Q: What does DFT-HSE06 give for a C dangling bond (backed by three Si, a C adatom over a second-layer C) with P in place of the C near the interface of SiO2 on the polar faces of 4H-SiC (a-SiO$_2$, 0.4 Å from interface 1 with the Si-terminated (0001) face of 4H-SiC) (remark: one site in one model; shallow levels aren't counted)?
A: The stable charge with the Fermi level at the VBM of 4H-SiC is 2 e and the stable charge with the Fermi level at the CBM of 4H-SiC is 0.00 e.